r2SCAN+rVV10 shifted to the HSE06 gap run on SnNa3Cl6 [R3] finished: long-wavelength index of refraction = 1.86, ε_inf = 3.46, RI at 589 nm = 1.83, optical anisotropy Δn in the long-wavelength limit = 0.098, double refraction for 589 nm light = 0.048, absorption threshold for vertical transitions at α = 1 μm⁻¹ = 1.05 eV
r²SCAN run on Ti2Pd3Au3 [R32] finished: abs. cross section per particle volume (small sphere in water, 400–700 nm) = 9.4 μm²/μm³, abs. cross section per particle volume (small sphere in water, 700–1350 nm) = 2.9 μm²/μm³
r2SCAN shifted to the HSE06 gap run on Ru3Hf2Sb2 [R3m] finished: long-wavelength index of refraction = 4.60, ε_inf = 21.1, RI at 589 nm = 5.12, optical anisotropy Δn in the long-wavelength limit = 0.058, double refraction for 589 nm light = 0.230, absorption threshold for vertical transitions at α = 1 μm⁻¹ = 1.21 eV
r2SCAN+rVV10 run on C14H12ClIN2O3 [P-1] finished: hole effective mass at 3 degrees from the crystallographic a direction = 3.6 m₀, hole mass mh at 5° off the b-axis = 15 m₀
r2SCAN+U+rVV10 run on MnFr4Sb2Cl12 [R-3m] finished: electron effective mass in the ab plane = 0.70 m₀, electron effective mass along c = 1.0 m₀
r²SCAN run on Nb4InGaC2 [P-6m2] finished: volume per atom = 15.1 Å³/atom
r2SCAN shifted to the HSE06 gap run on CdCu2SrF8 [I-4] finished: absorption threshold for vertical transitions at α = 1 μm⁻¹ = 5.08 eV, theoretical E_onset − Eg = 0.12 eV, absorption threshold for vertical transitions at α = 10 μm⁻¹ = 5.23 eV, α_dir(589 nm) = 0.00 per μm, ideal PCE at 0.5 μm absorber thickness (direct transitions only) = 0.0 %
r2SCAN+rVV10 run on AlBiO3 [R-3] finished: EFG Vzz (Bi) = -55.8 ×10²¹ V/m², quadrupole asymmetry parameter for bismuth = 0.00, absolute value of the nuclear quadrupole coupling constant of bismuth = 570 MHz, maximum bismuth nuclear quadrupole resonance (NQR) frequency = 94.9 MHz, EFG Vzz (Al) = 0.41 ×10²¹ V/m², quadrupole asymmetry parameter for aluminum = 0.00